{"formula": "Mg₄SSe₂Te", "sg": "P4̄m2, no. 115", "xc": "r2SCAN", "static permittivity": 7}
{"formula": "K4IClBr2", "sg": "I-4", "case": "+0.75% biaxial strain in the (001) plane", "xc": "PBEsol", "static permittivity": 4}
{"formula": "LaScO2S", "sg": "P4mm", "xc": "r2SCAN", "static permittivity": 14}
{"formula": "Rb₂CaThS₄", "sg": "P2/m, no. 10", "xc": "PBEsol", "static permittivity": 11}